Simulation summary

crystal  symmetry  case  theory  calculated band gap [eV]
LuCo2Ge2  I4/mmm, No. 139  -  HSE06 hybrid DFT  0.00
VSn2  I4/mcm, No. 140  (1 0 1) surface, thickness t = 10.3 Å  HSE06 hybrid DFT  0.00